ZrTa3WC5 in Cm was studied in MACE-MPA-0 (machine-learned potential), where its formation enthalpy equals -0.58 eV/atom.
Within SCAN, ordered KTa0.5Nb0.5O3 in Fm-3m is found to have a computed E_g of 2.29 eV. In experiments on KTa0.5Nb0.5O3 (alloy), the band gap is 3.6 eV.
ordered Cs0.5Na0.5PbBr3 in P4/mmm (at a pressure of 3 GPa) was studied in HSEsol, where its computed E_g equals 1.92 eV.
In5Cl9 in R-3c (at a pressure of 6 GPa) was studied in revTPSS, where its effective mass of electrons equals 0.46 m_e.
ordered Si0.5Ge0.25Sn0.25 in Pm ((010) in-plane biaxial strain of +3%) was studied in GGA-PBE, where its average volume per atom equals 26.0 Å3/atom.
ordered Mg0.75Zn0.25O in P3m1 ((11-20) in-plane biaxial strain of +3%) was studied in GGA-PBEsol, where its out-of-plane strain normal to (11-20) equals -2.728 %.
Within GGA-PBE, L10 PdHg ((001) in-plane biaxial strain of +1.5%) is found to have a DOS within ~0.2 eV of E_F of 0.344 states/eV per atom, an average Fermi velocity of 8.095 10⁵ m/s, a strain energy of 2.572 meV per atom and a mean in-plane stress (negative in compression) of 1.294 GPa.
Within GGA-PBE, Na3P in Fm-3m (keeping the Na3As lattice) is found to have a computed E_g of 0.26 eV.
wurtzite GeC in P6_3mc (at a pressure of 1.5 GPa) was studied in revPBE, where its computed lowest direct band-gap energy E_dir equals 3.016 eV.
Within DFT-LDA, LaAgGa3 in I-4m2 is found to have an average volume per atom of 19.2 Å3/atom.
CuPtAsI in P3m1 was studied in GGA-PBE, where its DOS within ~0.2 eV of E_F equals 0.587 states/eV per atom and its average Fermi velocity equals 3.593 10⁵ m/s.
Within r2SCAN meta-GGA, MgB2TiO6 in R-3 (remark: doubtful: it includes the strain energy of another functional's geometry) is found to have a formation enthalpy of -2.95 eV/atom.
Li4Au2InSn in R3m was studied in r2SCAN meta-GGA, where its DOS within ~0.2 eV of E_F equals 0.271 states/eV per atom.
Within vdW-DF-C09, AlBNSb in R3m is found to have an average volume per atom of 14.7 Å3/atom.
Within GGA-PBEsol, LiVOS in P3m1 (remark: doubtful) is found to have a DOS within ~0.2 eV of E_F of 0.290 states/eV per atom.
CaSnO2 in R3m was studied in PW91, where its effective mass of electrons equals 1.50 m_e.
Within GGA-PBE, ordered Hf0.25Zr0.75O2 in Pmm2 is found to have a bulk elastic modulus of 167 GPa.
Within GGA-PBE, Sc2ZrN2S2 in P-6m2 (keeping the In2ZrN2S2 lattice) (remark: without LO-TO splitting) is found to have a highest phonon wavenumber at q = 0 (without LO–TO splitting) of 580 cm⁻¹.
Ca2ZrPtO6 in C2/m was studied in PET-OMat-S (machine-learned potential), where its lowest zone-centre optic mode frequency (negative when imaginary) equals 79.12 cm⁻¹.
Within PET-MAD-S 1.6 (machine-learned potential), CdAlS2F in P4/mmm is found to have a formation enthalpy of -1.48 eV/atom.
ordered Ta0.5Nb0.5As0.5P0.5 in Imm2 (at a pressure of 7.5 GPa) was studied in DFT-LDA (remark: doubtful), where its average Fermi velocity equals 3.349 10⁵ m/s.
Within WC, Sr2TiNbO6 in P4/mmm is found to have a DOS within ~0.2 eV of E_F of 0.200 states/eV per atom.
Within revPBE, Zn5S2Se2Te in R3m is found to have an effective mass of electrons of 0.13 m_e.
Within r²SCAN+D3(BJ), GaS in P6_3/mmc (hexagonal wurtzite as starting point) is found to have a ρ_calc of 4.043 g cm⁻³, a nearest-neighbor distance averaged over all atoms of 2.520 Å, a cell parameter a of 4.365 Å, a unit cell dimension c of 5.066 Å and a shortest Ga nearest-neighbor distance of 2.520 Å. Experimentally, GaS (hexagonal, P63/mmc) has a density of 3.75 g/cm³.